We ran r2SCAN meta-GGA on Nb3 Ru4 Sc1 in Pmmm and found that its perceptual lightness L* is 80, its a* is -1, its b* coordinate in CIELAB colour space is -1 and its chroma C* is 2.
When ordered Hf0.5Ti2.5Mn2 in P4/mmm is calculated with r2SCAN meta-GGA, the perceptual lightness L* is 75, the a* is 1, the b* coordinate in CIELAB colour space is -1 and the chroma C* is 1.
We ran r2SCAN meta-GGA on Cu1 Pd9 Zr2 in P4/mmm and found that its perceptual lightness L* is 83, its a* is -5, its b* coordinate in CIELAB colour space is 2 and its chroma C* is 5.
We ran r2SCAN+rVV10 on Ba5SiAt4 in I4/m and found that its perceptual lightness L* is 53, its a* is 2, its b* coordinate in CIELAB colour space is 7 and its chroma C* is 7.
When Ir1 Se5 Y6 in C2/m is calculated with r2SCAN meta-GGA, the perceptual lightness L* is 57, the a* is 9, the b* coordinate in CIELAB colour space is 0.00 and the chroma C* is 9.
We ran r2SCAN meta-GGA on La2IrSn3 in Cm and found that its perceptual lightness L* is 77, its a* is 2, its b* coordinate in CIELAB colour space is 2 and its chroma C* is 3.
We ran r2SCAN meta-GGA on ordered Hf0.5Zr0.5In in P4/mmm and found that its perceptual lightness L* is 74, its a* is 1, its b* coordinate in CIELAB colour space is 2 and its chroma C* is 3.
We ran r2SCAN meta-GGA on As3 Cu1 Ge2 in Imm2 and found that its perceptual lightness L* is 71, its a* is -1, its b* coordinate in CIELAB colour space is -3 and its chroma C* is 3.
We ran r2SCAN meta-GGA on Mg1 Ni2 Ti2 in P4/mbm and found that its perceptual lightness L* is 80, its a* is -2, its b* coordinate in CIELAB colour space is 3 and its chroma C* is 3.
We ran r2SCAN meta-GGA on Al2 Co1 Sr1 in Cmcm and found that its perceptual lightness L* is 73, its a* is 7, its b* coordinate in CIELAB colour space is 9 and its chroma C* is 11.
When Fe1 Mn2 in P-62m is calculated with r2SCAN meta-GGA, the perceptual lightness L* is 81, the a* is -1, the b* coordinate in CIELAB colour space is 3 and the chroma C* is 3.
When Si2 Sn5 Sr4 in P2/m is calculated with r2SCAN meta-GGA, the perceptual lightness L* is 74, the a* is 0.00, the b* coordinate in CIELAB colour space is -1 and the chroma C* is 1.